DFT results

ScRb2CsF6 (space group No. 225)
functional: r²SCAN
remark: doubtful: the cell and its end members may not have kept one structure
energy of mixing from Cs3ScF6 and Rb3ScF6 in the Fm-3m structure: 52.89 meV/atom

Cs2RbScF6 (space group Fm-3m)
functional: MS0
remark: doubtful: the cell and its end members may not have kept one structure
energy of mixing from Cs3ScF6 and Rb3ScF6 in the Fm-3m structure: -36.57 meV/atom